DFT results

Crystal	Theory	Remark	Result
gas-phase ligand exchange between Al(CH3)2Cl and SiF4 to form Al(CH3)ClF and SiF3CH3	ωB97X-D3(BJ)	-	entropy of activation at 298 K with respect to the free reactants (singlet channel, 1 bar standard state) -179.0 J/(mol K); ZPE correction to the singlet barrier height measured from the isolated reactants 6.5 kJ/mol
gas-phase reaction Pt(CH3)3Cp → Pt(CH3)2 + cyclo[CH(CH3)CHCHCHCH]	PBE0-D3(BJ)	the same calculation in ωB97M-V missed its lab check on main-group barriers	transition-state entropy relative to reactants at 298 K and 1 bar, one step -14 J/(mol K)